Computed values

vacuum-separated Hf<sub>0.5</sub>Zr<sub>0.5</sub>O<sub>2</sub> (100) slab containing 6 cation planes and constructed from the non-centrosymmetric orthorhombic structure (space group Pca2_1), polar axis c, Hf and Zr in alternate planes, with 1 × (O replaced by NH) on each face per 26 Å² cell
functional: one-shot HSE06 on r2SCAN+rVV10 orbitals and geometries
remark: not checked against measurements
surface energy (mean of both faces, relative to the crystal and free NH3 and H2O at 0 K): 2.09 J m⁻²
energy above the monoclinic bulk (space group P21/c), with NH<sub>3</sub> and H<sub>2</sub>O referenced to the free molecules at 0 K: 621.5 meV per cation
energy of the parent bulk crystal relative to the bulk monoclinic (P21/c) phase: 66.1 meV per cation
reaction energy relative to the bare film per O replaced by NH, with NH<sub>3</sub> consumed and H<sub>2</sub>O released (negative if favorable): 1.022 eV